compound  symmetry  case  method  remark  ionization potential (IP) [eV]
LaN  R3m  (11-20) surface  r2SCAN+rVV10  -  2.74
orthorhombic Al5RhTe3O18(010)  Cmm2, orthorhombic  -  r2SCAN meta-GGA  -  7.20
monoclinic CdZnSbAs(001)  P21/c, monoclinic  -  r2SCAN meta-GGA  -  4.68
hexagonal Dy9S8F11(0001)  P63/mmc, hexagonal  -  r2SCAN+rVV10  4f levels left out  5.78
MgAl2SiP4  I-42m  (102) surface  r2SCAN+rVV10  -  5.79
InAl4BiSb4  R3m  (11-20) surface  r2SCAN+rVV10  -  4.84
orthorhombic Cs2DyAg3Te4(001)  Pnma, orthorhombic  -  r2SCAN+rVV10  4f levels left out  4.02
Cs2KSc(BO3)2  P21  (001) surface  r2SCAN meta-GGA  -  3.88
ZnSi2PN5  P21  (10-1) surface  r2SCAN meta-GGA  -  5.90
monoclinic GST124 (GeSb2Te4)  C2/m, monoclinic  (001) facet  r2SCAN+rVV10  -  4.61
trigonal Mg6Zn2NiO9(10-16)  P-3m1, trigonal  -  r2SCAN meta-GGA  -  4.15
MgPtO3  P21/c  (001) surface  r2SCAN meta-GGA  -  5.59
tetragonal Tl2AlGe3SiBO12(100)  I-4, tetragonal  -  r2SCAN meta-GGA  -  6.32
MoO2  P63/mmc  (0001) surface  r2SCAN+D4  -  6.63
tetragonal ordered Zr0.25Ti0.75O2(110)  I-42d, tetragonal  -  r2SCAN+rVV10  -  7.17
NiAs-type vanadium monotelluride(10-12)  -  -  r2SCAN meta-GGA  -  4.24